Mn<sub>2</sub>Al<sub>5</sub>Ge<sub>5</sub> (space group #63) | r²SCAN | electrons per atom (filled shells, Ge 4p) 3.0 | band centre from the Fermi level (filled shells, Ge 4p) -3.68 eV
Y<sub>3</sub>Pt<sub>4</sub>In<sub>4</sub> (space group #71) | r²SCAN | electrons per atom (filled shells, Y 4d) 2.0 | band centre from the Fermi level (filled shells, Y 4d) -2.69 eV | electrons per atom (filled shells, Pt 5d) 9.0 | band centre from the Fermi level (filled shells, Pt 5d) -3.42 eV | electrons per atom (filled shells, In 5s) 1.1 | band centre from the Fermi level (filled shells, In 5s) -6.06 eV